clean GaAs(110) surface after uptake of 13.3 H atoms/nm², reaction H(g) → H(surface), 1.35 nm² surface cell
functional: HSE06//r2SCAN+rVV10
remark: r2SCAN+rVV10 missed its lab check on metals; a rebuilt layer, which a real surface needn't reach
cumulative average reaction energy up to this coverage, starting from zero: -2.25 eV

the third transition state in the aqueous cleavage of the Zr-O bond of ZrF3-OSi(OH)3 (a cluster model of a silicate of Zr) by HCl, 3 further explicit waters, etchant at 1 mol/L, its parts already together, a path on which the metal first binds the new group; at this point: Zr-O breaks
functional: ωB97M-V/SMD//B3LYP-D4
Zr-O Wiberg bond order (bond to the leaving group): 0.14
IAO partial charge of the central Zr: 1.77 e
leaving O atom charge (IAO): -0.87 e

gaseous WO(NH2)2, name: diamidooxotungsten
functional: binary-encounter-Bethe (BEB) theory on G0W0 levels//ωB97X-D3(BJ)
remark: not checked against measurements
total electron-impact ionization cross section at 50 eV: 12.6 Å²
total electron-impact ionization cross section at 70 eV: 13.2 Å²
total electron-impact ionization cross section at 100 eV: 12.9 Å²
total electron-impact ionization cross section at 200 eV: 10.3 Å²
total electron-impact ionization cross section at 500 eV: 6.16 Å²
total electron-impact ionization cross section at 1000 eV: 3.75 Å²

reaction Mo((CH3)3CN)2(N(CH3)2)2* → Mo(CH3C(CH2)(CH3)N)((CH3)3CN)(N(CH3)2)2* + H* on Si-terminated tetragonal MoSi2(112) precovered with 2.4 N(CH3)2 per nm², surface cell area 1.65 nm²
functional: harmonic transition-state theory on RPBE//rev-vdW-DF2
remark: the layer rearranges into a higher form than its reference, and a lower one may exist; may be too fast, as any rise to the separated fragments isn't counted; the reactant is unbound in this method, so this means little
log10(k$_f$/s⁻¹) at 200 °C: -9.0
log10(k$_f$/s⁻¹) at 300 °C: -5.3
log10(k$_f$/s⁻¹) at 400 °C: -2.8

alpha-Al$_2$O$_3$ (R$\bar{3}$c), $\mathrm{Nb_{Al}}$ center, charge +1, spin 1/2, about C1 symmetry, nucleus: Al with 6 O at 1.85 to 1.98 Å, 3.59 Å from the atom with the most spin
functional: DFT-HSE06
remark: the isotropic part lacks core polarization
²⁷Al isotropic hyperfine coupling constant: 12.4 MHz
²⁷Al anisotropic hyperfine constant b (A∥ = a + 2b): 1.02 MHz

polar Pca2₁ phase of HfO$_2$ with 6.25 cat.% La and compensating vacancies on 1.56% of O sites, the La filling adjacent cation planes perpendicular to b in turn, supercell of Hf$_{30}$La$_2$O$_{63}$, σ$_{ij}$ = 0 for all components
functional: DFT-r2SCAN
one third of the trace of the static dielectric tensor at fixed strain: 23.3
low-frequency dielectric constant along [100], the long axis, at constant strain: 20.6
constant-strain static dielectric constant, b-axis component: 24.8
static dielectric tensor component ε$_{33}$ at fixed strain, with 3 along the polar axis c: 24.6

amorphous In-Ga-Zn-O (In:Ga:Zn = 1:1:2), O atom (neighbours Ga at 1.86 Å (which has 4 O), Zn at 1.95 Å (4 O), Zn at 1.97 Å (4 O), Zn at 2.00 Å (4 O)), defect-free quenched configuration #7, spectral broadening 1 eV, measured ZnO peak used as the energy calibration standard
functional: r2SCAN with a full core hole
remark: not checked against measurements; a learned potential made the glass
peak absorption cross section at the oxygen K edge (1st peak out of 3): 1.22 Mb
maximum cross-section σ$_{max}$ of O K-edge absorption peak 2 of 3: 1.07 Mb
O K-edge XANES intensity at the top of peak 3 of 3 (as a cross section): 0.51 Mb

Li-Y co-doped h-BN-like ZnO (8.33% Li, 8.33% Y of cation sites), constrained to be planar, zero external stress, random alloy modelled by one Zn$_{40}$Li$_4$Y$_4$O$_{48}$ SQS
functional: r2SCAN+rVV10
remark: not checked against measurements
a-axis lattice parameter: 3.446 Å
c-axis lattice constant: 4.512 Å

α-quartz SiO2(0001) with 9.7 geminal silanols per nm², ordered monolayer of the silanetriol C7H10O3Si (O-H* + R-Si(OH)3 → O-Si(OH)2R* + H2O, R = benzyl), 4.87 molecules per nm², 2 per cell
functional: rev-vdW-DF2
remark: not checked against measurements; the silanes aren't cross-linked; includes a rearrangement of the surface
energy change per molecule on reaction of the gas with the uncoated surface (negative if energy is released): -0.69 eV
reaction energy per unit area relative to the uncoated surface and gas-phase molecules (negative = favorable): -3.4 eV/nm²

gaseous Se(NH2)(NEt2), name: amido(diethylamido)selenium
functional: ωB97X-D3(BJ)
distance between the central Se atom and a coordinating N atom: 1.834 Å
angle subtended at Se by two N atoms: 106 degrees

reaction SiH3Cl* → SiH2Cl* + H* on Si-terminated PtSi(011) (axes b < a < c) precovered with 3.8 CH3 per nm², surface cell area 1.58 nm²
functional: rev-vdW-DF2
remark: this method missed its lab check on clean surfaces' barriers
E$_a$ from the adsorbed reactant: 0.23 eV
reverse reaction barrier with respect to separately adsorbed products: 1.52 eV

gas-phase insertion Mo((CH3)3CN)2Cl2 + SiH2 → Mo((CH3)3CN)2(SiH2Cl)Cl
functional: collision theory for hard spheres 5 Å across
remark: not checked against measurements; no saddle was found, and the real rate may be far lower; may be far slower at low pressure
common logarithm of an upper bound on the second-order rate coefficient in cm³ molecule⁻¹ s⁻¹ at 100 °C in the infinite-pressure limit: -9.4
common logarithm of an upper bound on the second-order rate coefficient in cm³ molecule⁻¹ s⁻¹ at 200 °C in the infinite-pressure limit: -9.3
common logarithm of an upper bound on the second-order rate coefficient in cm³ molecule⁻¹ s⁻¹ at 300 °C in the infinite-pressure limit: -9.3
common logarithm of an upper bound on the second-order rate coefficient in cm³ molecule⁻¹ s⁻¹ at 400 °C in the infinite-pressure limit: -9.2

amorphous InGaZnO4 (cooled at 270 K/ps), O atom (neighbours Ga at 1.81 Å (which has 4 O), Zn at 1.95 Å (5 O), In at 2.14 Å (5 O)), defect-free, quenched sample 6, 1 eV broadening, energy scale calibrated to ZnO's measured peak
functional: LAK with a full core hole on r2SCAN geometries
remark: not checked against measurements; a learned potential made the glass
peak absorption cross section at the oxygen K edge (1st peak out of 2): 0.77 Mb
maximum cross-section σ$_{max}$ of O K-edge absorption peak 2 of 2: 0.77 Mb

wurtzite AlN (P6$_3$mc), $\mathrm{Zn_{Al}}$-$\mathrm{Va_{Al}}$ pair, spin state with total moment 3 μB for defect charge +1 and 2 μB for defect charge 0
functional: DFT-HSE06
remark: the same atoms are lower as another defect; the spin is unsure; may be a broken-symmetry spin state; such values missed their lab check
emission bandwidth at 0 K for electron capture by a center of charge +1: 0.49 eV

gaseous SnCl3, name: tin trichloride
functional: binary-encounter-Bethe (BEB) theory on G0W0 levels//ωB97X-D3(BJ)
remark: not checked against measurements
Maxwell-averaged electron ionisation rate coefficient ⟨σv⟩ at T$_e$ = 2 eV: 2.9e-16 m³/s
Maxwell-averaged electron ionisation rate coefficient ⟨σv⟩ at T$_e$ = 3 eV: 2.8e-15 m³/s
Maxwell-averaged electron ionisation rate coefficient ⟨σv⟩ at T$_e$ = 5 eV: 2e-14 m³/s
Maxwell-averaged electron ionisation rate coefficient ⟨σv⟩ at T$_e$ = 10 eV: 1e-13 m³/s

HCO/Rh(111) precovered with hfac at a density of 1.3 nm⁻², 1.57 nm² cell, hfac: hexafluoroacetylacetonate
functional: rev-vdW-DF2
Bader charge on the adsorbate (net): -0.33 e
work function shift upon adsorption: -0.04 eV
top harmonic vibrational frequency of the adsorbed species: 2875 cm^-1

amorphous In-Ga-Zn-O (In:Ga:Zn = 1:4:1), nearest metal to an H on metal at an O vacancy holding two H (charge +2)
functional: LAK ΔSCF on r2SCAN geometries
remark: not checked against measurements; a learned potential made the glass; some sites include a lasting rearrangement of the glass
1-sigma scatter of the Ga 2p core-electron binding energy shift (ΔCEBE) across 7 sites where the atom concerned is gallium: 0.28 eV

amorphous In$_2$O$_3$ with an O vacancy, 180-atom supercell, sample 1
functional: HSE06 (relaxed in HSE06) + transition-state theory with r2SCAN prefactors
remark: a learned potential made the glass; not checked against measurements; corrected for the glass's own relaxation; a lower path may be missing
log10 of the diffusion pre-exponential factor D$_0$ in cm²/s, charge state +2, 100 to 400 °C: -1.5

amorphous In-Zn oxide (In:Zn = 5:1), O atom (bonded to 3 In and 1 Zn; to 3 In without the defect; 3.60 Å from the defect) at an O vacancy (charge +2; the missing O was bonded to 3 In; nearest metals In at 1.9 Å, In at 2.1 Å, In at 3.0 Å, In at 3.6 Å and In at 3.7 Å)
functional: DFT-r2SCAN
remark: not checked against measurements; a learned potential made the glass; includes a lasting rearrangement of the glass; without the cell's charged background, about 0.2 eV higher per unit of positive charge; with the core hole its sign may differ
initial-state O 1s core-level shift (CLS) from the mean O binding energy in the defect-free film: 0.33 eV
initial-state oxygen 1s core-electron binding energy minus that of the same atom without the defect: 0.36 eV

monoclinic Ga$_2$O$_3$, $\mathrm{Zn_{Ga}}$-$\mathrm{H_{i}}$ pair, charge +1, spin 1/2, on the Ga site with 4 O at a mean 1.84 Å, about C1 symmetry, nucleus: Ga with 4 O at 1.81 to 1.91 Å, 1.91 Å from the atom with the most spin
functional: DD-PBE0 on HSE06 geometries
remark: the isotropic part lacks core polarization
⁶⁹Ga isotropic hyperfine coupling: -65.1 MHz
axial hyperfine coupling constant b of ⁶⁹Ga (with A∥ = a + 2b): -1.02 MHz

amorphous In-Ga-Zn-O (In:Ga:Zn = 4:1:1), O atom (bonded to 2 In, 1 Ga and 1 Zn; 2.81 Å from the defect) at interstitial H (charge -1; as H on metal; nearest metals Zn at 1.6 Å, In at 2.4 Å, Ga at 2.9 Å, In at 3.0 Å and In at 3.0 Å)
functional: LAK on r2SCAN geometries
remark: such values missed their lab check; a learned potential made the glass; usually not the lowest form at this charge; the sign means little, as η is near 1
C_Q (e²qQ/h) of ¹⁷O: 2.67 MHz

atomic H adsorbed on Si-terminated IrSi(011) (axes b < a < c) precovered with 10.2 H per nm², surface cell area 1.57 nm²
functional: rev-vdW-DF2
nearest-neighbour H_ads–Ir_surf distance: 1.61 Å

Sn_Ti-doped TiO$_2$ anatase (I41/amd) at 6.25% Ti-site occupancy (1.8×10^21 cm^-3), periodic dopants in the neutral charge state, lattice vectors of the r2SCAN-relaxed undoped host, spin-orbit effects omitted
functional: LAK on r2SCAN geometries
remark: not checked against measurements
doping-induced valence band edge shift (aligned at the host cores): -0.021 eV
VBM spectral weight: 99 %
projection of the VBM state onto Sn: 0.1 %
conduction-band shift ΔE$_c$ relative to the undoped crystal, aligned at the host cores: 0.060 eV
fraction of spectral weight preserved at the conduction band edge: 84 %
Sn contribution to the conduction band minimum: 0.1 %

P63mc GaN containing 2.7×10²¹ cm⁻³ of Al_Ga substitutional defects (6.25% of Ga sites), periodic dopants in the neutral charge state, lattice vectors of the r2SCAN-relaxed undoped host, spin-orbit effects omitted
functional: DFT-r2SCAN
remark: not checked against measurements
number of free carriers per dopant atom in the host bands: 0.00